DFT results

We ran r2SCAN+rVV10//rev-vdW-DF2 on the bond-breaking step that turns adsorbed CH₃C(CH₃)NCH into adsorbed CH₃C(CH₃)NC plus hydrogen adatom on Ni/Si-terminated NiSi(111) (remark: the same calculation in rev-vdW-DF2 missed its lab check) and found that its reaction barrier measured from the adsorbed reactant is 1.21 eV. When the gas-phase dissociative ionization e⁻ + ZrClBr3 → ZrBr3 + Cl⁺ + 2 e⁻ is calculated with PBE0-D3(BJ)//ωB97X-D3(BJ) (remark: not checked against measurements), the thermochemical onset at 0 K is 17.82 eV. We ran r2SCAN on an SnS-type monolayer of SnSe (at +4% strain along the zigzag axis with the other axis held, in a form with the polar displacement turned along the zigzag axis, on the polar form's lattice) (remark: not checked against measurements) and found that its ΔE vs. the polar structure is 111.49 meV per 4-atom cell. When gaseous Ir(hfac)(CO)⁺ (doublet, cation of: carbonyl(hexafluoroacetylacetonato)iridium) is calculated with ωB97X-D3(BJ), the ZPE correction is 2.110 eV. We ran r2SCAN on a nearest-neighbor Ga_Sn–Ta_Sn pair in tetragonal rutile stannic oxide (charge 0, atom: Ga with 6 O at 1.97 to 2.16 Å, part of the defect) and found that its QTAIM atomic charge of Ga in the ground state is 2.01 e. We ran r2SCAN+rVV10 on the etch step *W + *OH + HF(g) → *W-F + H2O(g) (HF turning OH into H2O; once the site has reacted with 1 HF) on W(110), with half a layer of O in threefold hollows (2×1) (1.13 nm² cell) and found that its interatomic W-F distance in the activated complex (bond made by the reaction) is 2.35 angstrom, its interatomic O-H distance in the activated complex (bond made by the reaction) is 2.16 angstrom, its fluorine-hydrogen distance in the transition-state geometry, for the bond that breaks is 0.95 angstrom, its O–W separation at the saddle point (shortest of 3 bonds broken in the reaction) is 2.13 angstrom, its length of the longest of 3 scissile O-W bonds in the transition-state geometry is 3.14 angstrom and its minimum possible magnitude of the TS imaginary frequency is 352 cm-1. We ran optB88-vdW//rev-vdW-DF2 on SiH₂CH₃* → CH₃* + SiH₂* on Ru/Si-terminated RuSi(110) with the CsCl structure (remark: not checked against measurements) and found that its surface reaction energy ΔE, each adsorbate in its own cell is 0.94 eV. We ran r2SCAN+rVV10//rev-vdW-DF2 on the reaction CH₃CH* + O* → CH₃C* + OH* on the Mo(110) surface (remark: the same calculation in rev-vdW-DF2 missed its lab check) and found that its E_act vs. separately adsorbed reactants is 1.16 eV. When 2,2,6,6-tetramethyl-3,5-heptanedione (enol) adsorbed on amorphous HfO2 with 6.7 OH per nm² (coverage 0.42 per nm², intact) is calculated with RPBE-D3//r2SCAN+rVV10 (remark: not checked against measurements; one small patch, and a learned potential made the glass), the adsorption energy, negative when adsorption is favourable is -1.25 eV. When the etch step (*C)3SiH + HF(g) → (*C)2SiHF + *CH (HF breaking the Si-C back bond) on 4H-SiC(0001), with one H on each top Si atom (0.98 nm² cell) is calculated with transition-state theory on r2SCAN+rVV10 (remark: this method missed its lab check on barriers; on the hexagonally stacked one of this polytype's two terraces), the log10 of the forward rate per vacant site (s⁻¹) from the gas at a reactant partial pressure of 1 Torr and 25 °C is -32.9, the log10 of the forward rate per vacant site (s⁻¹) from the gas at a reactant partial pressure of 1 Torr and 250 °C is -17.6, the log10 of the forward rate per vacant site (s⁻¹) from the gas at a reactant partial pressure of 1 Torr and 600 °C is -9.4 and the log10 of the elementary-step rate constant in s⁻¹ from the adsorbed state at T = 25 °C is -27.0. We ran RPBE on LiTaO3 [R3c] (LiNbO3-type structure, in compression along [10-10], other stresses relaxed) and found that its true compressive stress at 0.8% compression is 1.43 GPa, its true compressive stress at 2% compression is 3.78 GPa, its true compressive stress at 4% compression is 7.97 GPa, its true compressive stress at 6% compression is 12.4 GPa, its true compressive stress at 8% compression is 17.1 GPa and its true compressive stress at 10% compression is 22.0 GPa. We ran r2SCAN ΔSCF on r2SCAN+rVV10 geometries on a Cl atom (bonded to Si; one of 3 alike) of intact adsorbed SiCl4 on Ir(111) surface with a 1/4 ML (2×2) oxygen overlayer in fcc hollow sites (coverage 0.98 per nm²) (remark: not checked against measurements; at best metastable, as a reacted form is lower) and found that its Cl 2p3/2 binding energy shift relative to Cl bonded to Si in gas-phase SiCl₄ (work function of the adsorbate-free surface added) is -0.88 eV, its initial-state contribution to the chlorine 2p3/2 chemical shift from chlorine bonded to silicon in SiCl₄ vapour, corrected by adding the adsorbate-free substrate's work function is 0.68 eV and its Cl 2p3/2 final-state shift (screening part only) vs. Si-bonded Cl in SiCl₄(g), after adding the adsorbate-free surface work function is -1.56 eV.